Computed values

With optB88-vdW, we obtain for Ba3Ti2S7 (I4/mmm) a density of states within about 0.4 eV of the Fermi level of 0.244 states/eV per atom.
With PBEsol, we obtain for the lanthanum nickel silicide LaNi2Si2 (I4/mmm) (in the ScNi2Si2 lattice) a mean distance to the nearest neighbour of 2.364 Å and a mean distance from the La site to its 16 nearest neighbours of 2.983 Å.
With r²SCANh, we obtain for ordered Sc0.5Al0.5N (P-4m2) a theoretical smallest direct gap of 4.107 eV.
Calculations on the potassium sodium lithium sulfide KNaLi2S2 (P4mm) with r2SCAN yield a theoretical smallest direct gap of 3.406 eV.
Calculations on intermetallic Sc2IrNi3 (R-3m) with HSE06 yield a bulk modulus of 172 GPa.
Calculations on the magnesium scandium tin oxide MgSc2SnO6 (R3) (at 8 gigapascals) with r2SCAN yield a theoretical smallest direct gap of 4.857 eV.
With r²SCAN+rVV10+SOC, we obtain for Ti2TaMoNb2C6 (C2) (under biaxial strain of -1.5% in the (001) plane) a theoretical band gap of 0.00 eV.
With r2SCAN, we obtain for NaScO2 (P63/mmc) (remark: without LO-TO splitting) a top optical phonon of 633 cm-1.
With PBEsol, we obtain for CuAl2-type In2Cu a volume of 19.1 Å³/atom.
With rMS-RPBEl, we obtain for intermetallic LuCu2 (Fd-3m) an energy of formation of -0.20 eV/atom.
Calculations on SeAs2O6F2 (P-3) with HSE06+BSE yield a binding energy of the lowest direct exciton of 0.624 eV, an energy of the lowest bright exciton of 3.288 eV and a refractive index at 589 nm with excitons of 2.170.
With TM, we obtain for In3Al2N2P3 (R3m) (ε_[1-100] = +2.4%, uniaxial) a volume of 19.3 Å³/atom.
Calculations on Mo2N (R-3m) (at 8 GPa) with MACE-MPA-0 (machine-learned potential) yield a lowest optical phonon at the zone centre (negative if imaginary) of 135.0 cm⁻¹.
Calculations on Cu2HgSnS2Te2 (C2) with r2SCAN yield a density of 6.231 g/cm³, a mean distance to the nearest neighbour of 2.436 Å, a lattice constant a of 12.99 Å, a lattice constant b of 5.903 Å, a lattice constant c of 5.923 Å and a β of the conventional cell of 116.0 °.
Calculations on InAl2NAs2 (Immm) with r2SCAN (remark: doubtful: it relaxed to a cell whose proportions differ from the given one's by over 8%) yield an energy of formation of -0.14 eV/atom.
Calculations on NiCu4 (I4/m) (+1.2% biaxial strain in the (001) plane) with optPBE-vdW yield a volume of 11.9 Å³/atom.